Calculated properties

Ta_Nb defect at the (11-20) 180° domain wall in R3c LiNbO$_{3}$, Y-type wall, q = 0, defect at (0, 0, 0) in the rhombohedral cell of the paraelectric parent, 82 Å² of wall per defect | HSE06 on r2SCAN+rVV10 geometries (remark: not checked against measurements) | barrier for the wall to step through the defect (easier direction) 0.174 eV | barrier for the wall to step through the defect (harder direction) 0.175 eV | highest overall climb for the wall to pass the defect (easier direction) 0.265 eV | highest overall climb for the wall to pass the defect (harder direction) 0.265 eV | barrier for the same area of wall without the defect 0.219 eV
Gd impurity replacing Hf at the 180° DW on (100) in the polar o-phase (Pca2_1) of HfO$_{2}$, with the tetragonal pattern reversed and the polar layers in register, charge -1, defect at (0, 0, 0) of the non-polar parent's cell, one defect per 51 Å² of wall, wall moving with oxygen crossing the cation plane | r2SCAN on r2SCAN+rVV10 geometries (remark: not checked against measurements; uncorrected for its images' field, which can attract the wall) | barrier for the wall to step through the defect (easier direction) 0.030 eV | barrier for the wall to step through the defect (harder direction) 0.258 eV | highest overall climb for the wall to pass the defect (easier direction) 0.346 eV | highest overall climb for the wall to pass the defect (harder direction) 0.347 eV
substitutional In on the Al site at the 180° domain wall lying in the (21-30) plane of wurtzite AlN, kinked IDB*, kink spacing 2½ cells, migrating by kink motion, charge state 0, one defect per 82 Å² of wall | r2SCAN+rVV10 (remark: not checked against measurements) | barrier for the wall to step through the defect (easier direction) 0.962 eV | barrier for the wall to step through the defect (harder direction) 0.974 eV | highest overall climb for the wall to pass the defect (easier direction) 1.289 eV | highest overall climb for the wall to pass the defect (harder direction) 1.299 eV | barrier for the same area of wall without the defect 1.025 eV
Sc in place of Al paired with O in place of N at the 180° domain wall on (10-10) in wurtzite AlN, the zigzag inversion boundary IDB*, charge +1, defect at (0.333, 0.667, 0) and (0.667, 0.333, 0) of the non-polar parent's cell, one defect per 93 Å² of wall, wall moving held flat | HSE06 on r2SCAN+rVV10 geometries (remark: not checked against measurements; uncorrected for its images' field, which can attract the wall) | barrier for the wall to step through the defect (easier direction) 2.459 eV | barrier for the wall to step through the defect (harder direction) 2.484 eV | highest overall climb for the wall to pass the defect (easier direction) 3.184 eV | highest overall climb for the wall to pass the defect (harder direction) 3.251 eV
V_O at the 180° domain wall parallel to (110) in the polar orthorhombic Pca2₁ phase of HfO$_{2}$, with the tetragonal pattern reversed and the polar layers in register, charge 0, defect at (0.25, 0.75, 0.25) of the non-polar parent's cell, 3-fold O site, one defect per 73 Å² of wall, wall moving with oxygen crossing the cation plane | PBEsol on r2SCAN+rVV10 geometries (remark: not checked against measurements; depends on the cell's width) | barrier for the wall to step through the defect (easier direction) 0.254 eV | barrier for the wall to step through the defect (harder direction) 0.495 eV | highest overall climb for the wall to pass the defect (easier direction) 0.574 eV | highest overall climb for the wall to pass the defect (harder direction) 0.575 eV | barrier for the same area of wall without the defect 0.276 eV
wurtzite GaN with a proton bonded to N at its 180° (10-10) domain wall, IDB* boundary (zigzag), defect carrying charge +1, sheet density of one defect per 99 Å², wall translated with a flat profile | HSE06 on r2SCAN+rVV10 geometries (remark: not checked against measurements; uncorrected for its images' field, which can attract the wall) | barrier for the wall to step through the defect (easier direction) 2.712 eV | barrier for the wall to step through the defect (harder direction) 3.405 eV | highest overall climb for the wall to pass the defect (easier direction) 4.038 eV | highest overall climb for the wall to pass the defect (harder direction) 4.130 eV
Sr impurity replacing Zr at the 180° DW on (010) in the polar o-phase (Pca2_1) of ZrO$_{2}$, tetragonal mode preserved across the wall, polar layers in registry, charge state -2, defect at (0, 0, 0) in the nonpolar parent cell, one defect per 54 Å² of wall, wall motion with O remaining inside its cation tetrahedron | r2SCAN on r2SCAN+rVV10 geometries (remark: not checked against measurements; the periodic cell distorts the wall's potential step; the wall slides freely from some places; uncorrected for its images' field, which can attract the wall) | barrier for the wall to step through the defect (easier direction) 0.112 eV | barrier for the wall to step through the defect (harder direction) 0.114 eV | highest overall climb for the wall to pass the defect (easier direction) 0.234 eV | highest overall climb for the wall to pass the defect (harder direction) 0.273 eV
substitutional C on the N site at the 180° domain wall lying in the (10-10) plane of wurtzite AlN, zigzag inversion domain boundary IDB*, +2% biaxial strain in the basal plane, charge state -1, one defect per 93 Å² of wall area, wall kept planar as it moves | HSE06 on r2SCAN+rVV10 geometries (remark: not checked against measurements; uncorrected for its images' field, which can attract the wall) | barrier for the wall to step through the defect (easier direction) 2.351 eV | barrier for the wall to step through the defect (harder direction) 2.392 eV | highest overall climb for the wall to pass the defect (easier direction) 2.541 eV | highest overall climb for the wall to pass the defect (harder direction) 2.563 eV
substitutional B on the Al site at the 180° domain wall lying in the (10-10) plane of wurtzite AlN, zigzag inversion domain boundary IDB*, +2% biaxial strain in the basal plane, charge state 0, one defect per 93 Å² of wall area, wall kept planar as it moves | PBEsol on r2SCAN+rVV10 geometries (remark: not checked against measurements) | barrier for the wall to step through the defect (easier direction) 2.173 eV | barrier for the wall to step through the defect (harder direction) 2.177 eV | highest overall climb for the wall to pass the defect (easier direction) 2.364 eV | highest overall climb for the wall to pass the defect (harder direction) 2.364 eV | barrier for the same area of wall without the defect 2.288 eV
Al impurity replacing Hf at the 180° DW on (100) in the polar o-phase (Pca2_1) of HfO$_{2}$, tetragonal mode preserved across the wall, polar layers in registry, charge state -1, defect at (0, 0, 0) in the nonpolar parent cell, one defect per 51 Å² of wall, wall motion with O remaining inside its cation tetrahedron | r2SCAN on r2SCAN+rVV10 geometries (remark: not checked against measurements; the fixed cell favours places midway through a step; depends on the cell's width; uncorrected for its images' field, which can attract the wall) | barrier for the wall to step through the defect (easier direction) 0.192 eV | barrier for the wall to step through the defect (harder direction) 0.195 eV | highest overall climb for the wall to pass the defect (easier direction) 0.387 eV | highest overall climb for the wall to pass the defect (harder direction) 0.398 eV
V_O at the 180° domain wall parallel to (110) in the polar orthorhombic Pca2₁ phase of Hf$_{0.5}$Zr$_{0.5}$O$_{2}$, with the tetragonal pattern reversed and the polar layers in register, cations ordered in planes that alternate along c, charge +2, defect at (0.25, 0.25, 0.25) of the non-polar parent's cell, 4-fold O site, one defect per 74 Å² of wall, wall moving with oxygen crossing the cation plane | r2SCAN+rVV10 (remark: not checked against measurements; depends on the cell's width; a lower path may be missing; uncorrected for its images' field, which can attract the wall) | barrier for the wall to step through the defect (easier direction) 0.507 eV | barrier for the wall to step through the defect (harder direction) 0.523 eV | highest overall climb for the wall to pass the defect (easier direction) 0.507 eV | highest overall climb for the wall to pass the defect (harder direction) 0.523 eV
Sc substituting for Ga paired with an N vacancy at the 180° domain wall on (21-30) in wurtzite GaN, IDB* inversion domain boundary, kinks every 2½ unit cells, wall step by motion of these kinks, defect charge +1, positions (0.333, 0.667, 0) and (0.333, 0.667, -0.5) in units of the nonpolar parent's lattice vectors, 1 defect per 87 Å² of wall | r2SCAN+rVV10 (remark: not checked against measurements; uncorrected for its images' field, which can attract the wall) | barrier for the wall to step through the defect (easier direction) 0.550 eV | barrier for the wall to step through the defect (harder direction) 0.555 eV | highest overall climb for the wall to pass the defect (easier direction) 1.565 eV | highest overall climb for the wall to pass the defect (harder direction) 1.622 eV
Ta in place of Hf paired with N in place of O at the 180° domain wall on (010) in polar orthorhombic (Pca21) HfO2, opposite sign of tetragonal distortion in the two domains, no polar-layer offset, local Pbca structure, defect of charge 0 at fractional coordinates (0, 0, 0) and (0.25, -0.25, -0.25) of the paraelectric parent, 3-coordinated oxygen site, wall area 53 Å² per defect, oxygen crosses the cation plane as the wall moves | r2SCAN on r2SCAN+rVV10 geometries (remark: not checked against measurements) | barrier for the wall to step through the defect (easier direction) 0.902 eV | barrier for the wall to step through the defect (harder direction) 1.276 eV | highest overall climb for the wall to pass the defect (easier direction) 0.902 eV | highest overall climb for the wall to pass the defect (harder direction) 1.316 eV | barrier for the same area of wall without the defect 0.856 eV
substitutional O on the N site at the 180° domain wall lying in the (10-10) plane of wurtzite AlN, zigzag inversion domain boundary IDB*, +4% biaxial strain in the basal plane, charge state +1, one defect per 94 Å² of wall area, wall kept planar as it moves | r2SCAN+rVV10 (remark: not checked against measurements; uncorrected for its images' field, which can attract the wall) | barrier for the wall to step through the defect (easier direction) 1.870 eV | barrier for the wall to step through the defect (harder direction) 2.018 eV | highest overall climb for the wall to pass the defect (easier direction) 2.108 eV | highest overall climb for the wall to pass the defect (harder direction) 2.114 eV
Mo_Nb defect at the (11-20) 180° domain wall in R3c LiNbO$_{3}$, Y-type wall, q = +1, defect at (0.5, 0.5, 0.5) in the rhombohedral cell of the paraelectric parent, 82 Å² of wall per defect | LDA on r2SCAN+rVV10 geometries (remark: not checked against measurements; uncorrected for its images' field, which can attract the wall) | barrier for the wall to step through the defect (easier direction) 0.140 eV | barrier for the wall to step through the defect (harder direction) 0.142 eV | highest overall climb for the wall to pass the defect (easier direction) 0.249 eV | highest overall climb for the wall to pass the defect (harder direction) 0.253 eV
Al in place of Hf at the 180° domain wall on (110) in polar orthorhombic (Pca21) Hf0.5Zr0.5O2, with the tetragonal pattern reversed and the polar layers in register, cations ordered in planes that alternate along c, charge -1, defect at (0.5, 0.5, 0) of the non-polar parent's cell, one defect per 74 Å² of wall, wall moving with oxygen crossing the cation plane | PBEsol on r2SCAN+rVV10 geometries (remark: not checked against measurements; depends on the cell's width; uncorrected for its images' field, which can attract the wall) | barrier for the wall to step through the defect (easier direction) 0.296 eV | barrier for the wall to step through the defect (harder direction) 0.520 eV | highest overall climb for the wall to pass the defect (easier direction) 0.456 eV | highest overall climb for the wall to pass the defect (harder direction) 0.602 eV
substitutional Sc on the Al site at the 180° domain wall lying in the (21-30) plane of wurtzite AlN, IDB* inversion boundary, one kink per 2½ unit cells, kink-migration step, biaxial strain of +4% ⊥ P, defect charge q = 0, one defect per 83 Å² of boundary | LDA on r2SCAN+rVV10 geometries (remark: not checked against measurements) | barrier for the wall to step through the defect (easier direction) 0.445 eV | barrier for the wall to step through the defect (harder direction) 0.450 eV | highest overall climb for the wall to pass the defect (easier direction) 0.761 eV | highest overall climb for the wall to pass the defect (harder direction) 0.795 eV | barrier for the same area of wall without the defect 0.598 eV
Hf in place of Zr at the 180° domain wall on (010) in polar orthorhombic (Pca21) ZrO2, with the tetragonal pattern reversed and the polar layers in register, which is locally Pbca, charge 0, defect at (0, 0, 0) of the non-polar parent's cell, one defect per 54 Å² of wall, wall moving with oxygen crossing the cation plane | HSE06 on r2SCAN+rVV10 geometries (remark: not checked against measurements) | barrier for the wall to step through the defect (easier direction) 0.811 eV | barrier for the wall to step through the defect (harder direction) 0.814 eV | highest overall climb for the wall to pass the defect (easier direction) 0.811 eV | highest overall climb for the wall to pass the defect (harder direction) 0.814 eV | barrier for the same area of wall without the defect 0.768 eV
Si in place of Al at the 180° domain wall on (21-30) in wurtzite AlN, an IDB* with a kink every 2½ cells, whose step moves those kinks, charge +1, one defect per 82 Å² of wall | r2SCAN+rVV10 (remark: not checked against measurements; uncorrected for its images' field, which can attract the wall) | barrier for the wall to step through the defect (easier direction) 1.608 eV | barrier for the wall to step through the defect (harder direction) 1.608 eV | highest overall climb for the wall to pass the defect (easier direction) 1.608 eV | highest overall climb for the wall to pass the defect (harder direction) 1.670 eV
substitutional Al on the Zn site at the 180° domain wall lying in the (10-10) plane of wurtzite ZnO, IDB* boundary (zigzag), defect carrying charge +1, sheet density of one defect per 101 Å², wall translated with a flat profile | r2SCAN+rVV10 (remark: not checked against measurements; uncorrected for its images' field, which can attract the wall) | barrier for the wall to step through the defect (easier direction) 1.463 eV | barrier for the wall to step through the defect (harder direction) 1.620 eV | highest overall climb for the wall to pass the defect (easier direction) 1.620 eV | highest overall climb for the wall to pass the defect (harder direction) 1.622 eV
Nb impurity replacing Hf at the 180° DW on (010) in the polar o-phase (Pca2_1) of HfO$_{2}$, tetragonal mode preserved across the wall, polar layers in registry, charge state +1, defect at (0, 0, 0) in the nonpolar parent cell, one defect per 53 Å² of wall, wall motion with O remaining inside its cation tetrahedron | PBEsol on r2SCAN+rVV10 geometries (remark: not checked against measurements; uncorrected for its images' field, which can attract the wall) | barrier for the wall to step through the defect (easier direction) 0.327 eV | barrier for the wall to step through the defect (harder direction) 0.357 eV | highest overall climb for the wall to pass the defect (easier direction) 0.447 eV | highest overall climb for the wall to pass the defect (harder direction) 0.448 eV
K-for-Ba substitution at the (100) 180° domain wall of tetragonal BaTiO$_{3}$, pseudomorphic to SrTiO$_{3}$, q = -1, defect coordinates (0, 0, 0) referred to the non-polar parent structure, defect coverage of one per 65 Å² of wall, planar wall displacement | PBEsol on r2SCAN+rVV10 geometries (remark: not checked against measurements; uncorrected for its images' field, which can attract the wall) | barrier for the wall to step through the defect (easier direction) 0.352 eV | barrier for the wall to step through the defect (harder direction) 0.356 eV | highest overall climb for the wall to pass the defect (easier direction) 0.356 eV | highest overall climb for the wall to pass the defect (harder direction) 0.356 eV
Zr-for-Ti substitution at the (110) 180° domain wall of tetragonal PbTiO$_{3}$, SrTiO$_{3}$-clamped a and b axes, net charge 0 on the defect, crystal coordinates (0.5, 0.5, 0.5) in the non-polar parent cell, defect density on the wall 1 per 91 Å² | PBEsol on r2SCAN+rVV10 geometries (remark: not checked against measurements) | barrier for the wall to step through the defect (easier direction) 0.117 eV | barrier for the wall to step through the defect (harder direction) 0.117 eV | highest overall climb for the wall to pass the defect (easier direction) 0.407 eV | highest overall climb for the wall to pass the defect (harder direction) 0.407 eV | barrier for the same area of wall without the defect 0.330 eV
Mg in place of Zn at the 180° domain wall on (10-10) in wurtzite ZnO, the zigzag inversion boundary IDB*, charge 0, one defect per 101 Å² of wall, wall moving held flat | HSE06 on r2SCAN+rVV10 geometries (remark: not checked against measurements) | barrier for the wall to step through the defect (easier direction) 1.487 eV | barrier for the wall to step through the defect (harder direction) 1.496 eV | highest overall climb for the wall to pass the defect (easier direction) 1.489 eV | highest overall climb for the wall to pass the defect (harder direction) 1.496 eV | barrier for the same area of wall without the defect 1.474 eV